First-principles data

| compound | space group | method | result |
|---|---|---|---|
| Ba2Ca2Bi3 | C2/m, monoclinic | r2SCAN with spin–orbit coupling | valence-band spin splitting 0.00 meV; linear spin-splitting coefficient for holes 0.00 eV Å; SOC-induced conduction-band spin splitting 0.00 meV; CB spin-splitting coefficient α 0.00 eV Å |
| Zr4Rh7Ge6 | Im-3m, cubic | r²SCAN | abs(CQ) for Ge 14.8 MHz; max. NQR freq. (Ge) 2.47 MHz |
| CeNi2Sn2 | I4/mmm, tetragonal | r²SCAN | density of states at the Fermi energy including spin-orbit interaction 0.80 per eV per atom |
| InAlBi2 | I-42d | r2SCAN+rVV10 | E_form -0.01 eV per atom |
| Ni5(SeO3)4Br2 | P-1, triclinic | r2SCAN+U | elastic tensor component C11 173 GPa; elastic tensor component C12 33.8 GPa; elastic tensor component C13 39.4 GPa; elastic tensor component C22 91.7 GPa; elastic tensor component C23 33.6 GPa; elastic tensor component C33 75.7 GPa |
| NaB15 | I212121 | r²SCAN | mh* (∥ a) 0.55 m_0; hole mass parallel to the c-axis 0.88 m_0; hole mass along the b-axis 1.3 m_0 |
| Fe14NiIr | Cmmm, orthorhombic | r²SCAN | plasma frequency 4.88 eV; r.m.s. Fermi speed 4.71 ×10⁵ m/s; ρλ 12.4 ×10⁻¹⁶ Ω m²; min. plasma freq. 4.79 eV; maximum Drude plasma frequency 5.01 eV; resistivity × MFP along the best axis 11.1 ×10⁻¹⁶ Ω m² |
| BaMg10Al2 | Fmmm, orthorhombic | r²SCAN | unscreened Drude plasma energy 4.39 eV; minimum unscreened plasma energy over polarizations 3.57 eV; energy of the lowest-lying plasmon 10.89 eV; LSPR quality factor −ε′/ε″ (λ = 633 nm) 1.2; solar absorptivity of the opaque material 21 %; luminous transmittance of a 10 nm thick film 20 % |
| PbCuNiF6 | P-31c, trigonal | r2SCAN+U | atomic volume 14.2 Å^3/atom |
| La2In8Sn | P4/mmm, tetragonal | r²SCAN | E_form -0.36 eV per atom |
| Zr3Al2N | P4_132, cubic | r²SCAN | shear modulus G 91.8 GPa; Young modulus 228 GPa; lateral contraction ratio ν 0.24; theoretical density 5.64 g/cc; B 149 GPa; universal anisotropy index A^U 0.00 |
| Zr6MnGe2 | P-62m, hexagonal | r²SCAN | abs(CQ) for Ge 18.9 MHz; max. NQR freq. (Ge) 3.14 MHz |